Computed values

- β-Si3N4(0001) functionalized with NH2 at 6.0/nm² and NH at 6.0/nm², band of the antisymmetric N-H stretch of weakly hydrogen-bonded NH2 bonded to Si (4 modes per cell) at the reacting site before the step Ru(chd)(CO)3 → Ru(chd)(CO)2* + CO (chd = 1,3-cyclohexadiene), slab model with a cell area of 1.5 nm²: r²SCAN+rVV10 mean length of the stretching bonds 1.011 Å, Cartesian force constant between the bond's two atoms (along the bond) 41.8 eV/Å², hydrogen-bond length from H to N 2.24 Å
- rutile GeO2 (P42/mnm), Hg on Ge's site, charge -1, spin 1/2, about D2h symmetry, nucleus: Ge with 6 O at 1.86 to 1.91 Å, 5.77 Å from the atom with the most spin, mean of 2 alike: PBEsol on HSE06 geometries net spin on the atom (in its Voronoi cell) 0.000 electrons
- an adlayer of PF3 on Rh(100), 1.16 nm² cell: rev-vdW-DF2 mean adsorption energy per adsorbate (negative if bound) (6.0 per nm²) -1.45 eV, mean adsorption energy per adsorbate (negative if bound) (6.9 per nm²) -1.14 eV
- fluorine interstitial defect in a-Ga-Zn-O, Ga/Zn = 1/1, averaged across sites: HSE06 (relaxed in HSE06) + transition-state theory with r²SCAN prefactors (remark: a learned potential made the glass; not checked against measurements; a lower hop is often missed; one hop doesn't show how mobile it is) log10 of the lowest-barrier hop's rate per second (charge -1, F moves to another place, at 100 °C) -1.1, log10 of the lowest-barrier hop's rate per second (charge -1, F moves to another place, at 250 °C) 2.9, log10 of the lowest-barrier hop's rate per second (charge -1, F moves to another place, at 400 °C) 5.2
- amorphous In-Ga-O with In:Ga = 2:1, 12 non-hydroxyl O atoms (those within 4 Å of the defect) at interstitial H (charge +1; as a hydroxyl; nearest metals In at 2.5 Å, In at 2.6 Å, Ga at 2.6 Å, In at 3.0 Å and In at 3.3 Å): r2SCAN (remark: not checked against measurements; a learned potential made the glass; without the cell's charged background, about 0.2 eV higher per unit of positive charge) mean initial-state O 1s binding-energy shift (relative to the same atoms without the defect) 0.10 eV
- Sc substituting for Hf near the a-HfO2/a-SiO2 interface, distance to interface 2 = 0.0 Å, in a-HfO2, O coordination number 7: TASK (remark: one site in one model; involves a charge at which the stack's own anions bond to each other; the same calculation in HSE06 missed its lab check) effective correlation energy U (charge 0) -0.03 eV
- interstitial H in amorphous In-Sn oxide (In:Sn = 1:1): HISS (remark: a learned potential made the glass; not checked against measurements; some of its traps are shallow in r2SCAN, and may ionise in a larger cell) standard deviation over sites of the energy as a hydroxyl beside two trapped electrons less that as a hydride (charge -1) 0.70 eV
- amorphous In-Ga-O with In:Ga = 1:2, O atom (neighbours Ga at 1.90 Å (which has 5 O), In at 2.04 Å (6 O), In at 2.07 Å (5 O); 3.62 Å from the defect) at an O vacancy (charge 0; the missing O was bonded to 1 In and 2 Ga; nearest metals Ga at 1.4 Å, Ga at 2.0 Å, In at 2.1 Å, Ga at 3.4 Å and Ga at 3.4 Å), smeared by 1 eV, energy axis anchored to the peak position measured for ZnO: r²SCAN with half a core hole (remark: not checked against measurements; a learned potential made the glass) peak cross-section of the O K-edge absorption (1st of 2 peaks) 0.72 Mb, peak cross-section of the O K-edge absorption (2nd of 2 peaks) 1.21 Mb
- single Hf adatom at a square-microfacet (A-type) step on the Ir(111) surface: r²SCAN+rVV10 (remark: this method missed its lab check on barriers) hopping barrier on the upper terrace 0.450 eV, hopping barrier along the step's foot 0.676 eV, barrier for descending the step by a hop, from its upper edge 0.969 eV, Ehrlich-Schwoebel barrier by a hop (descent saddle less terrace saddle) 0.730 eV, barrier for descending the step by exchange, from its upper edge 0.743 eV, Ehrlich-Schwoebel barrier by exchange (descent saddle less terrace saddle) 0.504 eV
- solution-phase equilibrium [As(C2O4)(OH)4]⁻ ⇌ [AsO2(C2O4)(OH)]²⁻ + H2O + H⁺ in water, ligand, in any protonation state: oxalate: PBE0-D3(BJ)/SMD//B3LYP-D4 with 12 explicit outer waters (remark: the same calculation in ωB97M-V/SMD missed its lab check; the method's mean absolute error on like measurements is 2.2 log units) pKa at 25 °C 3.6
- amorphous oxide with a metal composition of In:Ga:Zn = 1:3:6, O atom (bonded to 1 Ga and 2 Zn; 2.63 Å from the defect) at interstitial H (charge +1; as a hydroxyl; nearest metals Ga at 2.2 Å, Zn at 2.3 Å, Zn at 2.3 Å, Zn at 2.7 Å and Zn at 2.8 Å): LAK on r²SCAN geometries (remark: such values missed their lab check; a learned potential made the glass; includes a lasting rearrangement of the glass) quadrupole coupling C_Q of ¹⁷O 3.31 MHz
- α-cristobalite SiO2(101) with 4.9 single silanols per nm², C atom (in a molecule with no bond to the surface; bonded to 3 H and C; one of 3 alike) of intact adsorbed (2,4-dimethylpentadienyl)(ethylcyclopentadienyl)ruthenium, coverage 0.61 per nm²: PBEsol ΔSCF on r²SCAN+rVV10 geometries (remark: not checked against measurements) core-level C 1s binding-energy shift (relative to C bonded to 3 H and C in gaseous Ru(EtCp)(dmpd), C-C 1.50 Å) -0.09 eV
- amorphous oxide with a metal composition of In:Ga:Zn = 2:1:3, O atom (bonded to 1 In and 2 Ga; 2.74 Å from the defect) at an O vacancy holding one H (charge -1; as H on metal; the missing O was bonded to 1 In and 3 Zn; nearest metals Zn at 2.0 Å, Zn at 2.2 Å, In at 2.2 Å, Zn at 2.4 Å and Zn at 3.2 Å): r2SCAN (remark: such values missed their lab check; a learned potential made the glass; it may ionize in a larger cell; metals trap two of the electrons, and in HSE06 such forms are almost never as stable as charge +1) quadrupole coupling C_Q of ¹⁷O 4.84 MHz, field-gradient asymmetry η 0.20
- bare AlN(10-10) facet, reaction SiH3(NiPr2) → SiH3* + NiPr2* (dissociative adsorption), 0.93 nm² simulation cell: transition-state theory on HSE06-D3(BJ)//r²SCAN+rVV10 (remark: r2SCAN+rVV10 missed its lab check on barriers; a barrierless path may exist; a lower path may exist) log10 of the rate constant of crossing the barrier in s⁻¹ (from the adsorbed state, 100 °C) 5.0, log10 of the rate constant of crossing the barrier in s⁻¹ (from the adsorbed state, 200 °C) 6.6, log10 of the rate constant of crossing the barrier in s⁻¹ (from the adsorbed state, 300 °C) 7.6, log10 of the rate constant of crossing the barrier in s⁻¹ (from the adsorbed state, 400 °C) 8.3
- 3C-SiC:Pb (F-43m, [Pb] = 3.0×10²¹ cm⁻³, 6.25% of C sites), periodically doped with neutral impurities, r2SCAN cell parameters from before doping, excluding SOC: HSE06 on r²SCAN geometries (remark: not checked against measurements; the doped cell is a semimetal) computed gap between the doped cell's filled and empty bands (at the sampled k-points) 0.000 eV
- reaction SiHCl3* → SiHCl2* + Cl* on Si-terminated PtSi(011) (axes b < a < c) precovered with 6.3 Cl per nm², periodic surface cell of 1.58 square nanometres: rev-vdW-DF2 (remark: this method missed its lab check on clean surfaces' barriers; the barrier may be too high, as the path starts above the reactants' lowest state; the surface itself rearranges) activation barrier from the adsorbed reactant 2.31 eV, energy of the transition state relative to the gas-phase reactant 1.99 eV